Calculated properties

According to HSE06, Mn2InGe (space group P4/mmm) (remark: doubtful: it relaxed to a cell whose proportions differ from the given one's by over 8%) has a S-wave velocity of the polycrystalline material of 1.733 km/s and an elastic Debye temperature θD of 218.3 K.